First-principles data

a-SiO2 with 4.1 OH/nm², reaction O-H* + O-NbF4* → (O)2NbF3* + HF (later ligand exchange; following O-H* + NbF5 → O-NbF4* + HF; the grafted Nb is bonded to one O and one OH of the surface), cell cross-section 1.45 nm² parallel to the surface / transition-state theory on r2SCAN+rVV10 (remark: this method missed its lab check on barriers; a lower path may exist; one patch of a glass that a learned potential made; the products lie above the transition state; the saddle may be that of another motion) / log10 k (k in s⁻¹) at 100 °C: -1.8 / log10 k (k in s⁻¹) at 200 °C: 1.5 / log10 k (k in s⁻¹) at 300 °C: 3.7 / log10 k (k in s⁻¹) at 400 °C: 5.2
(0001)-oriented beta-Si3N4 with surface concentrations of 6.0 NH2/nm2 and 6.0 NH/nm2, reaction N-H* + In(NMe2)3 → N-In(NMe2)2* + HNMe2 (first ligand exchange), calculated in a cell of 1.50 square nanometers / transition-state theory on rev-vdW-DF2//r2SCAN+rVV10 (remark: r2SCAN+rVV10 missed its lab check on barriers) / log10(k/s⁻¹) from the adsorbed state at 100 °C: 8.0 / log10(k/s⁻¹) from the adsorbed state at 200 °C: 9.0 / log10(k/s⁻¹) from the adsorbed state at 300 °C: 9.7 / log10(k/s⁻¹) from the adsorbed state at 400 °C: 10.2
bare Ge(100)-p(2×2), buckled-dimer reconstruction, reaction AlMe2* → AlMe* + Me* (further dissociation; following AlMe3 → AlMe2* + Me*; the grafted Al is bonded to two Ge of the surface), cell cross-section 1.28 nm² parallel to the surface / transition-state theory on RPBE//r2SCAN+rVV10 (remark: not checked against measurements) / log10 k (k in s⁻¹) at 100 °C: 1.0 / log10 k (k in s⁻¹) at 200 °C: 3.4 / log10 k (k in s⁻¹) at 300 °C: 4.9 / log10 k (k in s⁻¹) at 400 °C: 6.0